Simulation summary

r²SCAN+rVV10 predicts that the reaction MoO2Cl2 → MoO2Cl* + Cl* at a full inhibitor layer of trimethoxy(propyl)silane (bound by Si(nPr)(OMe)3 + H* → SiC5H13O2* + CH4O; 2.5 per nm²), less one molecule per cell, on amorphous HfO2 surface bearing 6.7 OH groups per nm² (1.19 nm² of surface per supercell) (remark: not checked against measurements; from a constrained structure, not a true saddle; one patch of a glass that a learned potential made) has a transition-state energy (relative to the separated reactants) of -1.24 eV, an activation barrier (from the adsorbed state) of 0.28 eV and a shift of the transition-state energy by the inhibitor (inhibited less uninhibited surface, each at its best site) of 0.50 eV.

optB88-vdW//r²SCAN+rVV10 gives the reaction AlMe2(OiPr) → AlC4H10O* + CH3* (AlMe2(OiPr) = isopropoxodimethylaluminium) at a full inhibitor layer of bis(dimethylamino)dimethylsilane (bound by SiMe2(NMe2)2 → SiC4H12N* + C2H6N*; 1.3 per nm²), less one molecule per cell, on W (110), bare (1.48 nm² of surface per supercell) (remark: not checked against measurements) a transition-state energy (relative to the separated reactants) of -2.36 eV, an activation barrier (from the adsorbed state) of 0.03 eV, a shift of the transition-state energy by the inhibitor (inhibited less uninhibited surface, each at its best site) of 0.18 eV and a reaction energy (from the separated reactants to the adsorbed products) of -2.58 eV.

rev-vdW-DF2//r²SCAN+rVV10 gives the reaction [C2H5O]* + MoO2Cl2 → Cl* + [C2H5O]MoO2Cl at a full inhibitor layer of ethanol (bound by EtOH → C2H5O* + ½ H2; 5.4 per nm²) on Co (0001), bare (1.47 nm² of surface per supercell) (remark: not checked against measurements; the top may be a constrained point on the way into the layer) a transition-state energy (relative to the separated reactants) of -0.04 eV.

HSE06-D3(BJ)//r²SCAN+rVV10 with a ωB97M-V cluster correction predicts that the reaction O-WCl4* + AlHMe2 → O-WHCl3* + AlMe2Cl (ligand swap with a co-reactant; following O-H* + WCl5 → O-WCl4* + HCl; the grafted W is bonded to one O and one OH of the surface) on hydroxylated (101) surface of α-cristobalite SiO2, 4.9 OH nm⁻², all single silanols (slab model with a 1.63 nm² lateral cell) (remark: not checked against measurements) has a transition-state energy (relative to the separated reactants) of -1.57 eV, a reverse barrier (from the adsorbed products) of 0.41 eV and an overall barrier (largest rise from any state to a later one, desorption included) of 1.14 eV.

r²SCAN+rVV10 predicts that the reaction Si-O + HCl → Si-Cl + H-O of one molecule with one Si-O bond in Si30C10O55H30 supercell representing OSG (SiCOH) with 1 terminal methyl per 3 Si (one bond selected for low E_TS, r = 1.65 Å, θ(Si–O–Si) = 122°, nearest neighbors of attacked Si: 3 O and 1 C, of leaving O: 2 Si) (remark: barely checked against measurements; the glass is a bond-switching model; probably about 0.2 eV too low, to judge by coupled cluster on molecules) has a transition-state energy (relative to the free gas and the empty glass) of 0.81 eV and an activation barrier (from the molecule's lowest state beside the bond) of 1.21 eV.

optB88-vdW//r²SCAN+rVV10 predicts that the reaction [C4H10O3P]* + Mo(PhEt)2 → [C4H10O3P]Mo(PhEt)* + PhEt (Mo(PhEt)2 = bis(ethylbenzene)molybdenum) at a full inhibitor layer of butylphosphonic acid (bound by BuPO3H2 → PC4H10O3* + ½ H2; 5.9 per nm²), less one molecule per cell, on Mo (110), bare (1.54 nm² of surface per supercell) (remark: not checked against measurements; from a constrained structure, not a true saddle; its electronic state is in doubt; the reference layer relaxed to a lower form) has a transition-state energy (relative to the separated reactants) of 4.54 eV and an activation barrier (from the adsorbed state) of 5.31 eV.

r²SCAN+rVV10 gives the reaction [C5H4N]* + Hf(NEtMe)4 → NEtMe* + [C5H4N]Hf(NEtMe)3* (Hf(NEtMe)4 = tetrakis(ethylmethylamido)hafnium) at a full inhibitor layer of pyridine (bound by pyridine → C5H4N* + ½ H2; 4.7 per nm²), less one molecule per cell, on Cu (111), bare (1.48 nm² of surface per supercell) (remark: not checked against measurements; a surface atom is drawn up, over an unknown barrier; from a constrained structure, not a true saddle) a transition-state energy (relative to the separated reactants) of 2.03 eV and an activation barrier (from the adsorbed state) of 3.17 eV.

optB88-vdW//r²SCAN+rVV10 predicts that the reaction O-H* + Ru(dmpd)2 → O-Ru(dmpd)* + Hdmpd (Ru(dmpd)2 = bis(2,4-dimethylpentadienyl)ruthenium) on amorphous MoO3 with 4.1 OH per nm² (a model of molybdenum's native oxide) (1.46 nm² cell) (remark: r2SCAN+rVV10 missed its lab check on barriers; from a constrained structure, not a true saddle; one patch of a glass that a learned potential made) has a transition-state energy (relative to the separated reactants) of -0.34 eV.

r²SCAN+rVV10 predicts that the reaction Ru(tmm)(CO)3 → Ru(tmm)(CO)2* + CO (Ru(tmm)(CO)3 = tricarbonyl(trimethylenemethane)ruthenium) at a full inhibitor layer of acetic acid (bound by AcOH + NH2* → C2H3O2* + NH3; 4.3 per nm²) on amorphous Si3N4 with 4.3 NH2 and 4.3 NH per nm² (1.16 nm² cell) (remark: not checked against measurements; a spectator ligand has slipped on or left its metal; from a constrained structure, not a true saddle; its edge-sharing tetrahedra may be unusually reactive; one patch of a glass that a learned potential made; the constraint may raise the top; the slab has a lower form; the true top may be higher) has a transition-state energy (relative to the separated reactants) of 1.70 eV, an activation barrier (from the adsorbed state) of 2.35 eV and a shift of the transition-state energy by the inhibitor (inhibited less uninhibited surface, each at its best site) of 0.78 eV.

optB88-vdW//r²SCAN+rVV10 predicts that the reaction [C5H7O2]* + HfCl4 → Cl* + [C5H7O2]HfCl3* at a full inhibitor layer of acetylacetone (enol) (bound by Hacac + OH* → C5H7O2* + H2O; 3.6 per nm²) on amorphous Al2O3 surface bearing 7.2 OH groups per nm² (1.11 nm² of surface per supercell) (remark: not checked against measurements; an unconfirmed saddle; one patch of a glass that a learned potential made; the slab has a lower form) has a transition-state energy (relative to the separated reactants) of -0.33 eV and an activation barrier (from the adsorbed state) of 1.37 eV.

rev-vdW-DF2//r²SCAN+rVV10 predicts that the reaction RuO4 → RuO3* + O* at a full inhibitor layer of trichloro(propyl)silane (bound by Si(nPr)Cl3 → SiC3H7Cl* + 2 Cl*; 1.3 per nm²), less one molecule per cell, on bare Ru(0001) (1.57 nm² cell) (remark: not checked against measurements; from a constrained structure, not a true saddle; its electronic state is in doubt) has a transition-state energy (relative to the separated reactants) of -4.67 eV and a shift of the transition-state energy by the inhibitor (inhibited less uninhibited surface, each at its best site) of -0.13 eV.

r²SCAN+rVV10 predicts that the reaction Ru(tmm)(CO)3 → Ru(tmm)(CO)2* + CO (Ru(tmm)(CO)3 = tricarbonyl(trimethylenemethane)ruthenium) at a full inhibitor layer of butylphosphonic acid (bound by BuPO3H2 + H* → PC4H10O3* + H2; 5.1 per nm²), less one molecule per cell, on Si(100)-(2×1):H with one H per dimer atom (1.18 nm² of surface per supercell) (remark: not checked against measurements; from a constrained structure, not a true saddle) has a transition-state energy (relative to the separated reactants) of 5.53 eV, an activation barrier (from the adsorbed state) of 6.15 eV and a shift of the transition-state energy by the inhibitor (inhibited less uninhibited surface, each at its best site) of 4.19 eV.